Task: estimate the optB88-vdW result for P at the Se position in ordered PbS₀.₂₅Se₀.₂₅Te₀.₅ (R3̄m) (1 in 4) (remark: doubtful: it includes the strain energy of another functional's geometry).
Answer: substitution energy 1.8 eV

Task: estimate the DFT (r2SCAN) result for Pb at the Al position (site 2 of 3) in Al₃In₃P₅Sb (P3m1) (1 in 12).
Answer: density of states within about 0.4 eV of the Fermi level 0.077 states/eV per atom

Task: estimate the DFT (r2SCAN) result for a neutral Sn vacancy defect in SnGa₂MgO₆ (P3̄m1) (40-atom cell).
Answer: mean outward shift of the defect site's first shell of neighbours 0.211 Å and largest shift of a host atom 0.212 Å

Task: estimate the MACE-MPA-0 (machine-learned potential) result for La2AlGaO6 (P21/c).
Answer: bulk modulus 172 GPa

Task: estimate the DFT (PBEsol) result for B2 AlPd.
Answer: bulk modulus 172 GPa

Q: What does DFT-LDA give for a (110)-oriented surface of CdPo (F4̄3m) (9.5 Å film)?
A: The ionization energy is 5.1 eV.

Q: What does DFT-LDA give for a (010)-oriented surface of ordered GaP₀.₅Sb₀.₅ (C2/m) (5.5 Å film) (remark: doubtful)?
A: The density of states within about 0.2 eV of the Fermi level is 0.523 states/eV per atom.

Task: estimate the DFT (PBEsol) result for a (100)-oriented surface of Pd₈Fe₂Cr (C2/m) (13.2 Å film) (remark: not the ground state).
Answer: net magnetic moment 1.0 μB/atom

Q: What does r²SCAN+D3(BJ) give for a (010)-oriented surface of Ba₆PN₂ (C2/m) (8.2 Å film)?
A: The density of states within about 0.2 eV of the Fermi level is 0.367 states/eV per atom.

Q: What does revTPSS give for CaPt2B2C (I4/mmm)?
A: The density of states within about 0.4 eV of the Fermi level is 0.168 states/eV per atom.

Task: estimate the DFT (PBEsol) result for a (110)-oriented surface of AuNb₃ (P4/mmm) (7.1 Å film).
Answer: density of states within about 0.2 eV of the Fermi level 1.014 states/eV per atom

Task: estimate the hybrid DFT (HSE06) result for Ag₂SiS₃ (Cmc2₁).
Answer: calculated band gap 2.5 eV

Q: What does hybrid DFT (HSE06) give for a neutral In vacancy defect (site 3 of 3) in ordered InAs₀.₄Sb₀.₆ (C2/m) (30-atom cell, from the pure elements) (remark: doubtful: it includes the strain energy of another functional's geometry)?
A: The formation energy is 0.5 eV.

Task: estimate the HSEsol result for Ag at the Cd position in ordered Mg₀.₅Cd₀.₂₅Zn₀.₂₅O (I4̄2m) (1 in 8).
Answer: calculated widest gap near the Fermi level 1.601 eV, net spin moment of the cell 1 μB and largest spin moment on one atom 0.346 μB

Task: estimate the DFT (r2SCAN) result for a neutral Na vacancy in CsNa2As (Pmmn) (32-atom cell, from the pure elements).
Answer: formation energy 1.1 eV

Q: What does PET-MAD-S 1.6 (machine-learned potential) give for a neutral Ge vacancy defect (5-fold site) in Mg₄BaGe₃ (P4/mmm) (32-atom cell, from the pure elements)?
A: The formation energy is 2.1 eV.

Q: What does PET-MAD-S 1.6 (machine-learned potential) give for Ti₂CAs (P6₃/mmc)?
A: The elastic constant C44 is 164.4 GPa and the Poisson's ratio (Hill average) is 0.185.

Task: estimate the DFT (PBEsol) result for a (100)-oriented surface of ordered MgSn₀.₅Si₀.₅P₂ (I4̄) (5.8 Å film).
Answer: calculated smallest direct gap 1.163 eV

Task: estimate the hybrid DFT (HSE06) result for Mg at the Sb position in AuBaSbSe₃ (P2₁/m) (1 in 4).
Answer: density of states within about 0.4 eV of the Fermi level 0.038 states/eV per atom

Task: estimate the vdW-DF-C09 result for a (112̄0)-oriented surface of NiCo₃ (R3̄m) (4.9 Å film).
Answer: density of states within about 0.2 eV of the Fermi level 1.220 states/eV per atom, spin polarisation near the Fermi level -74.91 % and largest spin moment on one atom 1.837 μB

Q: What does hybrid DFT (HSE06) give for a (100)-oriented surface of SnAu₂SrS₄ (I222) (12.9 Å film)?
A: The ionization energy is 6.2 eV.

Q: What does DFT (PBEsol) give for Ni₄NdLaGe₂Sb₂ (Imma)?
A: The mean distance from Nd to its 17 nearest neighbours is 3.261 Å.

Q: What does DFT-LDA give for neutral Sn on the Ga site in Sn₂GaFe₃ (P6/mmm) (36-atom cell) (remark: doubtful)?
A: The net spin moment of the cell is 0.117 μB and the largest spin moment on one atom is 1.866 μB.

Q: What does OFR2 give for AgPt₂PdO₆ (Cmmm)?
A: The density of states within about 0.4 eV of the Fermi level is 0.356 states/eV per atom.